First-principles data

Ga7PSb6 in P1, neutral gallium vacancy (site 1 of 7), 28-site supercell; r2SCAN; computed gap between filled and empty levels: 0.000 eV
SiC in P3m1, copper on the silicon site (site 5 of 5), sublattice concentration 1/35; HISS; computed gap between filled and empty levels: 1.648 eV; net spin moment of the cell: 3 μB; largest spin moment on one atom: 0.524 μB
stannite-type Cu2CdSnTe4, molybdenum on the cadmium site, sublattice concentration 1/4; HSE06 (remark: doubtful: the result may have an error that comes from the set-up or the analysis); computed gap between filled and empty levels: 0.000 eV
Mo3S4 in R-3, C substituting for S (4-fold site), 1 in 16; r2SCAN; computed gap between filled and empty levels: 0.000 eV
Sn2Ge3Te5 in Cm, neutral tellurium self-interstitial, 40-site supercell; DD-PBE0; computed gap between filled and empty levels: 0.197 eV
Pb3SnS3Se in R3m, neutral lead-on-selenium antisite, 32-site supercell; r²SCAN+rVV10 (remark: doubtful: the moment doesn't fit the electron count, so bands are partly filled on this k-mesh); computed gap between filled and empty levels: 0.000 eV
Ca3As2P in P-62m, lanthanum on the calcium site (site 2 of 2), sublattice concentration 1/18; SOGGA11; computed gap between filled and empty levels: 0.000 eV
In7P2As2Sb3 in R3m, gallium on the indium site (site 6 of 7), 14.3% Ga doping; r²SCAN-L; computed gap between filled and empty levels: 0.000 eV
MgCoF5 in C2/c, neutral fluorine vacancy (site 3 of 3), 28-site supercell; PBEsol (remark: not the ground state); computed gap between filled and empty levels: 0.000 eV
InO in I4/mmm, lead on the indium site, 10% Pb doping; Hartree-Fock; computed gap between filled and empty levels: 5.844 eV
InGa5As3Sb3 in Pmm2, neutral gallium vacancy (site 5 of 5), 24-site supercell; LDA; computed gap between filled and empty levels: 0.000 eV
CsMg3CdAs3 in Pmm2, neutral As-on-Mg antisite (site 1 of 3), 32-atom cell; HSE06; computed gap between filled and empty levels: 0.385 eV; net spin moment of the cell: 1 μB; largest spin moment on one atom: 0.287 μB
Ga4NP2As in Pm; HSE06; computed gap between filled and empty levels: 0.067 eV
PbCdSn2Se4 in Pm, antimony on the tin site (site 2 of 2), sublattice concentration 1/8; rVV10; computed gap between filled and empty levels: 0.000 eV
PtPdTe2Se2 in Pc, neutral platinum vacancy, 24-site supercell; optB86b-vdW; computed gap between filled and empty levels: 0.000 eV
HgZnTe2 in P1, aluminum on the zinc site (site 1 of 3), sublattice concentration 1/6; LDA; computed gap between filled and empty levels: 0.000 eV